Q: What does r²SCAN give for Re4Al3 [P4/nmm]?
A: The r²SCAN fraction of the positive part of CTE(300 K) compensated by modes with γ_i < 0 is 0.00 % and the mean linear thermal expansion coefficient at room temperature within the full quasi-harmonic approximation (r2SCAN) is 6.1 ppm/°C.

Task: estimate the r²SCAN result for HoBO₃ [R3̄c].
Answer: r²SCAN fraction of the positive part of CTE(300 K) compensated by modes with γ_i < 0 35 % and mean linear thermal expansion coefficient at room temperature within the full quasi-harmonic approximation (r2SCAN) 2.7 ppm/°C

Q: What does r²SCAN give for ScSbO4 [P21/c]?
A: The r²SCAN fraction of the positive part of CTE(300 K) compensated by modes with γ_i < 0 is 8 % and the mean linear thermal expansion coefficient at room temperature within the full quasi-harmonic approximation (r2SCAN) is 4.0 ppm/°C.

Q: What does r²SCAN give for AgYO₂ [P2₁/c]?
A: The r²SCAN fraction of the positive part of CTE(300 K) compensated by modes with γ_i < 0 is 13 % and the mean linear thermal expansion coefficient at room temperature within the full quasi-harmonic approximation (r2SCAN) is 6.6 ppm/°C.

Q: What does r²SCAN give for SrCu4Sn2 [I4/mcm]?
A: The r²SCAN fraction of the positive part of CTE(300 K) compensated by modes with γ_i < 0 is 0.00 % and the mean linear thermal expansion coefficient at room temperature within the full quasi-harmonic approximation (r2SCAN) is 19.7 ppm/°C.

Q: What does r²SCAN give for Cu3Sn [P63/mmc]?
A: The r²SCAN fraction of the positive part of CTE(300 K) compensated by modes with γ_i < 0 is 0.00 % and the mean linear thermal expansion coefficient at room temperature within the full quasi-harmonic approximation (r2SCAN) is 22.2 ppm/°C.
Measurements on Cu3Sn (ε, orthorhombic, Cmcm) find a linear thermal expansion coefficient of 19 10⁻⁶/K.

Q: What does r²SCAN give for FeLiKRbF₆ [F4̄3m]?
A: The r²SCAN fraction of the positive part of CTE(300 K) compensated by modes with γ_i < 0 is 0.00 %.

Task: estimate the r²SCAN result for magnesium cobaltite [Pnma].
Answer: r²SCAN fraction of the positive part of CTE(300 K) compensated by modes with γ_i < 0 0.00 % and mean linear thermal expansion coefficient at room temperature within the full quasi-harmonic approximation (r2SCAN) 7.3 ppm/°C